MACE-MPA-0 (machine-learned potential) gives Nb4C3N in Cmmm an enthalpy of formation of -0.68 eV/atom.
DFT (PBEsol) predicts that ordered Sn0.25Ge1.75C in P3m1, no. 156 (+1% axial strain in the [11-20] direction) has a softest optical mode frequency at q = 0 (negative if unstable) of 41.61 cm^-1.